Computed values

According to r2SCAN+rVV10, the tetragonal K2ThRu4Si2P2 (001) surface (space group I4/mmm) has a workfunction of 2.5 eV.
According to r2SCAN meta-GGA, the (011) surface of IrPd2Sb2Te (space group Pnma) has a workfunction of 4.7 eV.
According to r2SCAN meta-GGA, the monoclinic Pd8AuZn2 (010) surface (space group C2/m) has a workfunction of 4.9 eV.
At the r2SCAN meta-GGA level, the cubic IrGe2 (331) surface (space group Fm-3m) shows a workfunction of 4.7 eV.
At the r2SCAN meta-GGA level, the (100) surface of Ag5Pb3Zn8In(AsO4)12 (space group C2) shows a workfunction of 7.4 eV.
At the r2SCAN meta-GGA level, the monoclinic Li4Sc3Zr7Ir8Cu3Sn6Sb4 (010) surface (space group Cm) shows a workfunction of 3.6 eV.
At the r2SCAN meta-GGA level, the (210) surface of B2 MnNi (space group Pm-3m) shows a workfunction of 4.2 eV.
According to r2SCAN meta-GGA, the (010) surface of CsZr4Si4Te4 (space group Cmmm) has a workfunction of 1.0 eV.
At the r2SCAN meta-GGA level, the monoclinic Nb4Fe5Ni2Si (100) surface (space group C2/m) shows a workfunction of 4.3 eV.
According to r2SCAN meta-GGA, the tetragonal FeRh2Zn (102) surface (space group P4/mmm) has a workfunction of 4.6 eV.
At the r2SCAN meta-GGA level, the tetragonal ScHfCN (001) surface (space group P4/nmm) shows a workfunction of 3.1 eV.
At the r2SCAN meta-GGA level, the (001) surface of Tb15PdP14 (space group I4/m) shows a workfunction of 3.6 eV.
At the r2SCAN meta-GGA level, the tetragonal Nb2N3 (100) surface (space group P-4m2) shows a workfunction of 3.5 eV.
At the r2SCAN meta-GGA level, the hexagonal VN (20-23) surface (space group P6_3/mmc) shows a workfunction of 4.0 eV. Measurements on VN (Fm-3m) find a work function of 3.56 eV.
At the DFT (PBEsol) level, the (312) surface of Fe4Ni5Al10 (space group I4/m) (no spin) shows a workfunction of 4.8 eV.
At the r2SCAN meta-GGA level, the orthorhombic MgZr2N3 (102) surface (space group Pnma) shows a workfunction of 2.3 eV.